First-principles data

* K2Te3 (Pnma): HSE06 hybrid DFT calculated minimum direct band gap 1.52 eV
* K3Au3Bi2 (R-3m): HSE06 hybrid DFT calculated minimum direct band gap 1.22 eV
* KAlS2 (I-42d): HSE06 hybrid DFT calculated minimum direct band gap 4.84 eV
* β-SiC: HSE06 hybrid DFT calculated minimum direct band gap 5.73 eV; vs experiment: smallest direct gap = 6.0 eV (3C, 298 K)